Calculated properties

rhombohedral lithium thioindate (LiInS₂) (R3m, rhombohedral) by mTASK => hole effective mass (harmonic mean over directions) 1.104 m_e
tetragonal Sr₂ScTaO₆ (P4/mmm, tetragonal) by GGA-PBEsol (remark: doubtful) => hole effective mass (harmonic mean over directions) 0.767 m_e
Pb2ZnO2BrCl (Cm) by r²SCAN+rVV10 => hole effective mass (harmonic mean over directions) 0.933 m_e, maximum phonon frequency at Γ (simulation cell) 569.0 cm^-1, mixing energy relative to Pb₂ZnO₂Br₂ and Pb₂ZnO₂Cl₂ in the C2/m structure 2.241 meV/atom
Sc4O4IBr3 (Cm) by HSE06+D3(BJ) (remark: doubtful) => hole effective mass (harmonic mean over directions) 0.695 m_e
cubic Cs₂RbRhCl₆ (Fm3̄m, cubic) by TASK => hole effective mass (harmonic mean over directions) 5.664 m_e
hexagonal MgBe₃Se₄ (P6₃mc, hexagonal) by GGA-PBEsol => hole effective mass (harmonic mean over directions) 0.497 m_e, polycrystalline shear modulus in the Voigt-Reuss-Hill approximation 33.87 GPa, polycrystalline Young's modulus (Hill) 87.29 GPa, single-crystal elastic constant C11 113.4 GPa, single-crystal elastic constant C12 48.19 GPa, single-crystal elastic constant C13 40.30 GPa
monoclinic Pb₅S₂Te₃ (C2/m, monoclinic) by TPSS => hole effective mass (harmonic mean over directions) 0.141 m_e
rhombohedral CSbO₃ (R3̄m, rhombohedral) by LDA (remark: doubtful) => hole effective mass (harmonic mean over directions) 0.446 m_e
monoclinic Na₄SiCN₄ (C2/m, monoclinic) by GGA-PBEsol (remark: doubtful) => hole effective mass (harmonic mean over directions) 2.300 m_e
CaZn4S4Se (R3m) by r²SCAN => hole effective mass (harmonic mean over directions) 0.476 m_e
monoclinic Pt₂Si₂SO₅ (Cm, monoclinic) by rVV10 (remark: doubtful) => hole effective mass (harmonic mean over directions) 0.769 m_e
trigonal HgAlSBr (P3m1, trigonal) by r²SCAN+D3(BJ) => hole effective mass (harmonic mean over directions) 0.618 m_e
monoclinic SnPbSi₂O₈ (P2/m, monoclinic) by GGA-PBEsol => hole effective mass (harmonic mean over directions) 1.481 m_e, polycrystalline shear modulus in the Voigt-Reuss-Hill approximation 105.1 GPa, polycrystalline Young's modulus (Hill) 272.1 GPa, Poisson's ratio (Voigt–Reuss–Hill average) 0.294, aggregate compressional wave velocity VP 7.279 km/s, S-wave velocity of the polycrystalline material 3.930 km/s
LiGeNO (R3m) by r²SCAN (remark: doubtful) => hole effective mass (harmonic mean over directions) 1.305 m_e
rhombohedral SnHgSe₂ (R3m, rhombohedral) by rVV10 => hole effective mass (harmonic mean over directions) 0.525 m_e
hexagonal KGaGe (P6₃/mmc, hexagonal) by r²SCAN => hole effective mass (harmonic mean over directions) 0.072 m_e